Calculated properties

We ran r²SCAN on Sb at a substitutional site in bcc Au (on 1 of 32 sublattice sites) and found that its substitution energy is 0.66 eV.
When MgAu2F8 in P21/c is calculated with HISS, the calculated widest band gap in the vicinity of the Fermi level is 5.584 eV and the calculated HOMO-LUMO gap is 5.584 eV.
We ran GGA-PBEsol on Mo<sub>5</sub>CuAl<sub>2</sub> in P-4m2, no. 115 and found that its volume per atom is 14.7 Å^3/atom.
When MoSSe in Pmmn is calculated with MACE-MPA-0+D3(BJ) (machine-learned potential), the volume per atom is 18.9 Å^3/atom.